monoclinic ordered BaTe$_{0.5}$Se$_{2.5}$ (001) surface (space group Cm), BaSe$_2$ termination above Te, from the bulk band edges by HSE06 => electron affinity 3.65 eV
trigonal strontium niobium oxide (Sr$_5$Nb$_4$O$_{15}$) (space group P-3c1), (0001)-oriented surface, Sr termination above 3 O, from the bulk band edges by HSE06 => electron affinity 1.98 eV
delafossite CuCrO$_2$ (11-20) surface, CuCrO$_2$ termination above CuCrO$_2$, from the bulk band edges by r2SCAN+U => electron affinity 2.62 eV
rock-salt RbF (space group Fm-3m), (210) surface, ending in RbF over RbF, from the bulk band edges by HSE06 => electron affinity -0.37 eV
tetragonal ordered BeTe$_{0.6}$Se$_{0.4}$ (1110) surface (space group I-4m2), Be$_5$Te$_3$Se$_2$ termination above Be$_5$Te$_3$Se$_2$, from the bulk band edges by HSE06 => electron affinity 3.09 eV
Mg2Cd2Te3Se (space group C2), (100) surface, ending in Mg (out of MgCd) over TeSe, MgCd and 2 Te, from the bulk band edges by HSE06 => electron affinity 4.82 eV
triclinic C$_{12}$H$_{12}$Dy$_2$N$_2$O$_{16}$ (101) surface (space group P-1), a half layer of H termination above O, from the bulk band edges by HSE06 (remark: 4f levels left out) => electron affinity 2.90 eV
Tl3NbSe4 (space group I-43m), (110) surface, ending in half a plane of Tl over Se, from the bulk band edges by r2SCAN+rVV10 => electron affinity 3.17 eV
trigonal SrRhTeO$_6$ (10-10) surface (space group P312), a half layer of SrO$_2$ termination above Rh, from the bulk band edges by r²SCAN => electron affinity 4.37 eV
monoclinic AgHgPS$_4$ (10-1) surface (space group Pc), S termination above 2 S, from the bulk band edges by HSE06 => electron affinity 4.38 eV
orthorhombic strontium lutetium oxide (SrLu$_2$O$_4$) (space group Pnma), (001)-oriented surface, O termination above O and Sr, from the bulk band edges by r²SCAN => electron affinity 1.27 eV
monoclinic silver copper indium fluoride (AgCuInF$_6$) (space group C2/c), (110)-oriented surface, CuF$_2$ (out of CuInF$_3$) termination above F, InF (out of CuInF$_3$) and Ag$_2$F$_4$, from the bulk band edges by HSE06 => electron affinity 2.86 eV
monoclinic Ba$_5$SiO$_4$Br$_6$ (12-1) surface (space group C2/c), Si termination above BaOBr$_2$, from the bulk band edges by HSE06 => electron affinity 0.45 eV
wolframite-type ZnWO$_4$ (011) surface, O termination above Zn, from the bulk band edges by r²SCAN => electron affinity 3.71 eV
monoclinic Na$_3$Fe(CO$_3$)(PO$_4$) (space group P2$_1$/m), (100)-oriented surface, O termination above O and NaFeO$_2$, from the bulk band edges by HSE06 => electron affinity 1.20 eV
rhombohedral barium lanthanum indium oxide (Ba$_3$LaInO$_6$) (space group R-3c), (10-11)-oriented surface, a half layer of BaLa termination above O, from the bulk band edges by r²SCAN => electron affinity -0.44 eV